methylated amorphous SiO₂ with 2.8 Si-CH₃/nm² and 1.4 OH/nm² (model of SiOCH), bis(1-dimethylamino-2-propoxo)copper adsorbed on a full inhibitor layer of (dimethylamino)trimethylsilane (bound by SiMe3(NMe2) + H* → SiC3H9* + C2H7N; 0.7 per nm²), surface cell area 1.45 nm² / transition-state theory on optB88-vdW//r²SCAN+rVV10 (remark: not checked against measurements; one patch of a glass that a learned potential made; the slab may have a lower form; with estimated vibrations) / Arrhenius activation energy of molecular desorption at 250 °C: 1.09 eV / log10(k_des/s⁻¹) for molecular desorption at 150 °C: 6.0 / log10(k_des/s⁻¹) for molecular desorption at 250 °C: 8.5 / log10(k_des/s⁻¹) for molecular desorption at 350 °C: 10.2
W(110) (clean surface), reaction Ta(NMe2)5 → Ta(NMe2)4* + NMe2* (Ta(NMe2)5 = pentakis(dimethylamido)tantalum) at a full inhibitor layer of butanethiol (bound by BuSH → C4H9S* + ½ H2; 6.1 per nm²), less one molecule per cell,, surface cell area 1.48 nm² / optB88-vdW//r²SCAN+rVV10 (remark: not checked against measurements; from a constrained structure, not a true saddle; the inhibitors move aside, over an unknown barrier; the reference layer relaxed to a lower form) / ΔE‡ relative to the separated reactants: 7.26 eV / activation barrier relative to the adsorbed state: 8.16 eV / inhibitor-induced shift in transition-state energy (inhibited minus uninhibited surface, each at its best site): 9.21 eV
bare Cu(111), H2O adsorbed on a full inhibitor layer of isopropanol (bound by iPrOH → C3H7O* + ½ H2; 3.4 per nm²), 1.48 nm² cell, gas at 10 Pa / transition-state theory on rev-vdW-DF2//r²SCAN+rVV10 (remark: r2SCAN+rVV10 missed its lab check on layers' densities and losses) / log10(θ) at adsorption-desorption equilibrium for the intact molecule, 250 °C, reactions ignored: -7.5
amorphous HfO2 with 6.7 OH per nm², diethylzinc adsorbed on a full inhibitor layer of aniline (bound by aniline + OH* → C6H6N* + H2O; 4.2 per nm²), less one molecule per cell,, 1.19 nm² cell / r²SCAN+rVV10 (remark: one patch of a glass that a learned potential made) / minimum interatomic distance between Zn of the adsorbed molecule and C of the inhibitor layer: 2.96 Å / Δz of the precursor's Zn from the undisturbed layer's top heavy atom, positive above it: -1.2 Å / net Bader charge on the adsorbed molecule: -0.02 e
Mo(110) (clean surface), reaction MoF6 → MoF4* + F* + F* at a full inhibitor layer of (dimethylamino)trimethylsilane (bound by SiMe3(NMe2) → SiC5H14N* + ½ H2; 2.0 per nm²), less one molecule per cell,, surface cell area 1.54 nm² / optB88-vdW//r²SCAN+rVV10 (remark: not checked against measurements; other bonds change too) / energy of the adsorbed products relative to the separated reactants: -5.44 eV
hydroxyl-covered wurtzite ZnO(0001) (bridging OH coverage 5.6 nm⁻²), reaction O-[C3H9Si]* + Ru(EtCp)2 → O-Ru(EtCp)* + [C3H9Si]EtCp (Ru(EtCp)2 = bis(ethylcyclopentadienyl)ruthenium) at a full inhibitor layer of (dimethylamino)trimethylsilane (bound by SiMe3(NMe2) + H* → SiC3H9* + C2H7N; 2.8 per nm²), less one molecule per cell,, cell footprint 1.44 nm², gas pressure set to 10 Pa / transition-state theory on optB88-vdW//r²SCAN+rVV10 (remark: not checked against measurements; from a constrained structure, not a true saddle; the final products' energy is unknown; the polar slab has an unscreened field; with estimated vibrations) / base-10 logarithm of the per-site net rate in s⁻¹ at 150 °C, assuming no competing reactions: -45.4 / base-10 logarithm of the per-site net rate in s⁻¹ at 250 °C, assuming no competing reactions: -37.0 / base-10 logarithm of the per-site net rate in s⁻¹ at 350 °C, assuming no competing reactions: -31.2
Ru(0001) (clean surface), (2,4-dimethylpentadienyl)(ethylcyclopentadienyl)ruthenium adsorbed on a full inhibitor layer of ethanol (bound by EtOH → C2H5O* + ½ H2; 5.7 per nm²), less one molecule per cell,, cell footprint 1.57 nm², gas pressure set to 10 Pa / transition-state theory on r²SCAN+rVV10 (remark: not checked against measurements; with estimated vibrations) / log10(θ) at adsorption-desorption equilibrium for the intact molecule, 250 °C, reactions ignored: -9.6
clean TiN(100), reaction MoCl5 → MoCl4* + Cl* at a full inhibitor layer of 1-octanethiol (bound by OctSH → C8H17S* + ½ H2; 5.6 per nm²), less one molecule per cell,, surface cell area 1.78 nm² / optB88-vdW//r²SCAN+rVV10 (remark: not checked against measurements; other bonds change too; the inhibitors move aside, over an unknown barrier; the reference layer relaxed to a lower form) / energy of the adsorbed products relative to the separated reactants: -1.49 eV
bare (001) face of TiSi₂ in the C54 structure (Strukturbericht notation), reaction C4H12NSi* + H2O → C4H13NSi + OH* at a full inhibitor layer of bis(dimethylamino)dimethylsilane (bound by SiMe2(NMe2)2 → SiC4H12N* + C2H6N*; 1.3 per nm²), cell footprint 1.57 nm², gas pressure set to 10 Pa / transition-state theory on optB88-vdW//r²SCAN+rVV10 (remark: r2SCAN+rVV10 missed its lab check on layers' densities and losses; the slab has a lower form) / base-10 logarithm of the per-site net rate in s⁻¹ at 150 °C, assuming no competing reactions: 4.0 / base-10 logarithm of the per-site net rate in s⁻¹ at 250 °C, assuming no competing reactions: 3.6 / base-10 logarithm of the per-site net rate in s⁻¹ at 350 °C, assuming no competing reactions: 3.3 / base-10 logarithm of the per-site net rate in s⁻¹ at 450 °C, assuming no competing reactions: 3.0
Co(0001) (clean surface), reaction [C5H14NSi]* + CoCp(CO)2 → C5H5* + [C5H14NSi]Co(CO)2* (CoCp(CO)2 = dicarbonyl(cyclopentadienyl)cobalt) at a full inhibitor layer of (dimethylamino)trimethylsilane (bound by SiMe3(NMe2) → SiC5H14N* + ½ H2; 2.0 per nm²), less one molecule per cell,, cell footprint 1.47 nm², gas pressure set to 10 Pa / transition-state theory on optB88-vdW//r²SCAN+rVV10 (remark: not checked against measurements; from a constrained structure, not a true saddle; with estimated vibrations) / decadic logarithm of the rate coefficient in s⁻¹ for reaction out of the adsorbed state at 250 °C: -12.1
amorphous Si₃N₄ with 4.3 NH₂ and 4.3 NH per 100 Å² of surface, reaction [C6H5O]* + Ru(EtCp)2 → EtCp* + [C6H5O]Ru(EtCp) (Ru(EtCp)2 = bis(ethylcyclopentadienyl)ruthenium) at a full inhibitor layer of phenol (bound by phenol → C6H5O* + H*; 1.7 per nm²), less one molecule per cell,, cell footprint 1.16 nm², gas pressure set to 10 Pa / transition-state theory on rev-vdW-DF2//r²SCAN+rVV10 (remark: not checked against measurements; from a constrained structure, not a true saddle; its edge-sharing tetrahedra may be unusually reactive; one patch of a glass that a learned potential made; the slab has a lower form; with estimated vibrations) / decadic logarithm of the rate coefficient in s⁻¹ for reaction out of the adsorbed state at 250 °C: -37.2
silicon (100)-(2×1) surface in which every dimer carries one NH₂ group and one hydrogen atom (NH₂ always on the same side of the row), reaction N-H* + Ru(EtCp)2 → N-Ru(EtCp)* + EtCpH (Ru(EtCp)2 = bis(ethylcyclopentadienyl)ruthenium) at a full inhibitor layer of butanethiol (bound by BuSH + NH2* → C4H9S* + NH3; 3.4 per nm²), less one molecule per cell,, surface cell area 1.18 nm² / r²SCAN+rVV10 (remark: not checked against measurements) / ΔE‡ relative to the separated reactants: 2.29 eV / energy of the adsorbed products relative to the separated reactants: 1.60 eV / ΔEr for non-interacting reactants going to non-interacting products: 1.77 eV
amorphous MoO3 with 4.1 OH per nm² (a model of molybdenum's native oxide), tricarbonyl(trimethylenemethane)ruthenium adsorbed on a full inhibitor layer of pyridine (bound by pyridine → C5H4N* + H*; 2.0 per nm²), 1.46 nm² cell / transition-state theory on r²SCAN+rVV10 (remark: not checked against measurements; a structure isn't fully relaxed; one patch of a glass that a learned potential made; with estimated vibrations) / Arrhenius activation energy of molecular desorption at 250 °C: 0.77 eV / base-10 logarithm of the Arrhenius A factor for non-dissociative desorption in s⁻¹ at 250 °C: 17.6 / log10(k_des/s⁻¹) for molecular desorption at 150 °C: 8.3 / log10(k_des/s⁻¹) for molecular desorption at 250 °C: 10.1 / log10(k_des/s⁻¹) for molecular desorption at 350 °C: 11.3
clean CoSi₂(111) surface with Si-Co-Si trilayer termination, reaction [C5H14NSi]* + Ru(tmm)(CO)3 → [C5H14NSi]Ru(tmm)(CO)2* + CO (Ru(tmm)(CO)3 = tricarbonyl(trimethylenemethane)ruthenium) at a full inhibitor layer of (dimethylamino)trimethylsilane (bound by SiMe3(NMe2) → SiC5H14N* + H*; 2.7 per nm²), surface cell area 1.10 nm² / rev-vdW-DF2//r²SCAN+rVV10 (remark: not checked against measurements; from a constrained structure, not a true saddle) / ΔE‡ relative to the separated reactants: 3.19 eV / activation barrier relative to the adsorbed state: 3.62 eV
wurtzite CoO(0001) with 5.7 bridging OH per nm² (a model of cobalt's native oxide), tetrakis(dimethylamido)hafnium adsorbed on a full inhibitor layer of (dimethylamino)trimethylsilane (bound by SiMe3(NMe2) + H* → SiC3H9* + C2H7N; 2.8 per nm²), less one molecule per cell,, 1.40 nm² cell, gas at 10 Pa / transition-state theory on HSE06-D3(BJ)//r²SCAN+rVV10 (remark: not checked against measurements; with estimated vibrations) / log10(θ) at adsorption-desorption equilibrium for the intact molecule, 250 °C, reactions ignored: -12.9
rutile SnO₂(110) bearing 4.7 on-top (terminal) OH and 4.7 bridging OH per square nanometre, reaction O-H* + Ru(tmm)(CO)3 → O-Ru(CO)3(tmm·H)* (Ru(tmm)(CO)3 = tricarbonyl(trimethylenemethane)ruthenium) at a full inhibitor layer of (dimethylamino)trimethylsilane (bound by SiMe3(NMe2) + H* → SiC3H9* + C2H7N; 2.3 per nm²), surface cell area 1.29 nm² / HSE06-D3(BJ)//r²SCAN+rVV10 (remark: not checked against measurements; from a constrained structure, not a true saddle; other bonds change too; sensitive to the slab's thickness) / ΔE‡ relative to the separated reactants: 3.14 eV / activation barrier relative to the adsorbed state: 3.59 eV / inhibitor-induced shift in transition-state energy (inhibited minus uninhibited surface, each at its best site): 2.49 eV
hydroxylated monoclinic ZrO2(-111), with 4.5 bridging OH per nm², carrying the product of O-H* + Mo(NtBu)2(NMe2)2 → O-Mo(NtBu)2(NMe2)* + HNMe2, H2 adsorbed, surface cell area 1.33 nm² / r²SCAN+rVV10 / change in the cell's dipole moment on adsorption (positive if its positive end points outward): 0.02 e Å / zero-point vibrational energy correction to E_ads: 0.06 eV / ΔS_ads^harm at 250 °C, 1 bar: -76 J/(mol K)
bare cubic TaN(100), distorted, reaction C4H12NSi* → CH3* + C3H9NSi* at a full inhibitor layer of bis(dimethylamino)dimethylsilane (bound by SiMe2(NMe2)2 → SiC4H12N* + C2H6N*; 1.3 per nm²), 1.54 nm² cell / r²SCAN+rVV10 (remark: a structure isn't fully relaxed; the ideal slab's distortion is peculiar to this cell) / Si–C separation at the saddle point for the bond that breaks: 2.29 Å / lower limit on the imaginary-mode wavenumber at the TS: 263 cm-1 / zero-point energy correction to the activation energy: -0.06 eV